{"compound": "Sn6B3O9Br2Cl", "space_group": "R3", "method": "MGGAC", "electron effective mass [electron masses]": 0.83}
{"compound": "rhombohedral Rh4Bi3PS4", "space_group": "No. 146", "method": "r2SCAN", "electron effective mass [electron masses]": 0.46}
{"compound": "InSbSe", "space_group": "Pm", "system": "sheet, 1 layer", "method": "PBEsol+D3", "electron effective mass [electron masses]": 0.19}
{"compound": "triclinic Al3GaP2As2", "space_group": "No. 2", "method": "LDA", "electron effective mass [electron masses]": 0.25}
{"compound": "2H-SnS2", "system": "freestanding sheet, layer count 3", "method": "rev-vdW-DF2", "electron effective mass [electron masses]": 0.40}
{"compound": "Sn2PbTeO4Br2", "space_group": "Amm2", "method": "r2SCAN", "electron effective mass [electron masses]": 0.55}
{"compound": "trigonal CaMg2PBi", "space_group": "No. 156", "method": "AM05", "remark": "doubtful", "electron effective mass [electron masses]": 0.12}
{"compound": "orthorhombic Mn3Al3SiGe2", "space_group": "No. 42", "method": "SCAN", "electron effective mass [electron masses]": 1.01}
{"compound": "monoclinic SrTlO2Br", "space_group": "No. 11", "method": "PBEsol", "electron effective mass [electron masses]": 0.52}
{"compound": "monoclinic ZrBrCl", "space_group": "No. 11", "system": "freestanding sheet, layer count 2", "method": "r2SCAN+D3(BJ)", "remark": "doubtful", "electron effective mass [electron masses]": 0.55}
{"compound": "orthorhombic BaSrPbF6", "space_group": "No. 44", "method": "GLLB-SC", "electron effective mass [electron masses]": 1.08}
{"compound": "triclinic ZnGa2S2TeSe", "space_group": "No. 1", "method": "TASK", "electron effective mass [electron masses]": 0.31}
{"compound": "ZrPtSSe3", "space_group": "Cm", "method": "MS-PBEl", "electron effective mass [electron masses]": 0.47}
{"compound": "monoclinic Y2TeSe2", "space_group": "No. 12", "method": "mBEEF", "electron effective mass [electron masses]": 0.44}
{"compound": "tetragonal B2NP", "space_group": "No. 115", "method": "r2SCAN", "electron effective mass [electron masses]": 0.32}
{"compound": "rosiaite-type CaSb2O6", "method": "AM05", "electron effective mass [electron masses]": 0.41}